Simulation summary

HSE06 run on CeO4Th (No. 166) finished: theoretical least direct gap = 3.73 eV, theoretical band gap with spin-orbit coupling = 3.50 eV, density = 8.75 g/cm³, energy above competing phases = 12 meV/atom